Simulation summary

Crystal	Space group	Theory	Average DOS within approximately ±0.2 eV of the Fermi level [states/eV per atom]
tetragonal In4GaN4As	I-4m2, No. 119	r2SCAN	0.119